DFT results

formula, symmetry, functional, excess of the least direct gap over the band gap in PBEsol-1/2 [eV]
Sc2Ga4O9, "C2/m, no. 12", PBEsol-1/2, 0.00
BiGaO4, "Cmmm, no. 65", PBEsol-1/2, 0.00
NaSbSe2, "R-3m, no. 166", PBEsol-1/2, 0.15